First-principles data

MeCHO adsorbed on β-Si3N4(0001) with 6.0 F and 6.0 NH per nm², coverage 0.67 per nm², intact by RPBE-D3//r2SCAN+rVV10 (remark: not checked against measurements) -> adsorption energy (negative if bound) -0.44 eV
Er-doped polar orthorhombic Hf0.5Zr0.5O2 (Pca2₁) with Er on 6.25% of cation sites and charge-compensating vacancies on 1.56% of O sites, (111) film at +2% biaxial strain, one quasi-random Hf15Zr15Er2O63 cell, single domain, axis 1 the long one and 3 along the polarization as counted from fluorite by LDA (remark: not checked against measurements) -> elastic constant C44 77 GPa, elastic constant C55 64 GPa, elastic constant C66 103 GPa
amorphous oxide of In and Ga in the atomic ratio 1:5, O atom (bonded to 1 In and 2 Ga; 3.63 Å from the defect) at interstitial H (charge -1; as a hydroxyl; nearest metals Ga at 2.3 Å, Ga at 2.4 Å, In at 2.6 Å, Ga at 2.8 Å and Ga at 3.0 Å) by LAK on r2SCAN geometries (remark: such values missed their lab check; a learned potential made the glass; metals trap two of the electrons, and in HSE06 such forms are almost never as stable as charge +1) -> quadrupole coupling C_Q of ¹⁷O 5.88 MHz
dried a-SiO2 with strained, exposed Si sites and 1.4 free OH/nm², reaction O-H* + AsH3 → O-AsH2* + H2, 1.45 nm² cell by r2SCAN+rVV10 (remark: one patch of a glass that a learned potential made; the slab has a lower form) -> length of the new As-O bond in the product 1.82 Å
the reaction MoCl4* + BH2* → MoCl3* + BH2Cl* on Mo(111) by RPBE//rev-vdW-DF2 (remark: this method puts whole depositions too far uphill) -> reaction energy (each species adsorbed separately) -1.22 eV
the gas-phase dissociation BHI → BH + I by ωB97M-V//ωB97X-D3(BJ) (remark: not checked against measurements) -> bond dissociation energy at 0 K 2.66 eV
Pt(MeCp)Me3 adsorbed on bare Si(100), with buckled dimers (p(2×2)), coverage 0.85 per nm², intact by r2SCAN+rVV10 (remark: partly dissociated, with a bond stretched by over 18%; at best metastable, as a reacted form is lower in r2SCAN+rVV10) -> deformation energy of the surface 0.42 eV, deformation energy of the adsorbate 3.53 eV, interaction energy of the deformed adsorbate and surface -5.73 eV, nonlocal dispersion term of the adsorption energy -0.51 eV
TaN (space group P-6m2), Ru on Ta's site by PBEsol on r2SCAN geometries (remark: not checked against measurements) -> solution energy (against bulk Ru and bulk Ta) 3.83 eV
two-atom system of uncharged Sr and W in free space, lowest electronic state found, relative to the separate atoms by scalar-relativistic Hartree-Fock (remark: not checked against measurements; lacks spin-orbit coupling, which matters here) -> interaction energy (1.8 Å apart) 11.21 eV, interaction energy (2 Å apart) 6.469 eV, interaction energy (2.2 Å apart) 3.773 eV, interaction energy (2.4 Å apart) 2.169 eV, interaction energy (2.6 Å apart) 1.131 eV, interaction energy (2.8 Å apart) 0.544 eV
free-standing (011) slab of polar orthorhombic (Pca21) ZrO2 with 8 cation layers, polar axis c, with 3 H2O taken up on each face per 38 Å² cell by one-shot HSE06 on r2SCAN+rVV10 orbitals and geometries (remark: not checked against measurements; includes the effect of the field from its faces' net charge) -> excess energy per surface area (mean of both faces, relative to the crystal and free H2O at 0 K) 0.056 J/m², energy relative to the bulk monoclinic (P21/c) phase and free H2O at 0 K 78.9 meV per cation
amorphous InGaZnO_x (In/Ga/Zn molar ratio 1/4/1), O atom (bonded to 1 In, 1 Ga and 1 Zn; 3.10 Å from the defect) at an O vacancy (charge 0; the missing O was bonded to 3 Ga; nearest metals Ga at 1.4 Å, Ga at 1.6 Å, Ga at 2.1 Å, Ga at 2.8 Å and Ga at 3.4 Å) by r2SCAN (remark: such values missed their lab check; a learned potential made the glass) -> quadrupole coupling C_Q of ¹⁷O 5.20 MHz, field-gradient asymmetry η 0.38
clean monoclinic HfO2(001) surface, etch step NF3(g) → F (on 2 Hf) + NF2 (on 1 Hf) (NF3 breaking its N-F bond), 1.06 nm² cell by RPBE//r2SCAN+rVV10 (remark: not checked against measurements; the surface is metastable, as it has a lower form) -> activation barrier (from the adsorbed state) 0.16 eV, transition-state energy (relative to the separated reactants) 0.40 eV, reverse barrier 0.53 eV, overall barrier (largest rise from any state to a later one) 0.40 eV